## TaI5 in Pnma
rev-vdW-DF2 results
ρ_calc: 5.89 g/cc
ΔE vs. competing phases: -77 meV per atom
expt.: density 5.8 g/cm³ (orthorhombic)

## Ti2O3S in C2
PBEsol results
net magnetic moment μ: 0.00 μB per atom

## Cs2Nb3TcO12 in P213
r²SCAN results
net magnetic moment μ: 0.00 μB per atom

## pyroxene CaZnGe2O6
r2SCAN, averaged at 300 K results
average hole effective mass: 4.62 m₀